* reactant complex for gas-phase abstraction from Al(C₂H₅)₃ by CF₃ to give Al(C₂H₄)(C₂H₅)₂ and CHF₃, multiplicity: doublet: r2SCAN-D4//ωB97X-D3(BJ) (remark: not checked against measurements) enthalpy at 298 K relative to the separated reactants -11.5 kJ/mol
* pre-reactive complex for gas-phase ligand exchange between Ti(CH₃)Cl₃ and Al(C₂H₅)₃ to form Ti(C₂H₅)Cl₃ and Al(C₂H₅)₂(CH₃), multiplicity = 1: r2SCAN-D4//ωB97X-D3(BJ) (remark: not checked against measurements) enthalpy at 298 K relative to the separated reactants -27.2 kJ/mol
* product complex of the vapor-phase ligand redistribution SiHCl₂CH₂CH₃ + Zn(C₂H₅)₂ → SiHCl(CH₂CH₃)₂ + Zn(C₂H₅)Cl, multiplicity = 1: PW6B95-D3(BJ)//ωB97X-D3(BJ) (remark: not checked against measurements) enthalpy at 298 K relative to the separated reactants -104.0 kJ/mol
* reactant adduct in the vapor-phase protolysis step In(CH₃)₃ + CH₃SH → In(CH₃S)(CH₃)₂ + CH₄, multiplicity = 1: r2SCAN-D4//ωB97X-D3(BJ) (remark: not checked against measurements) enthalpy at 298 K relative to the separated reactants -43.6 kJ/mol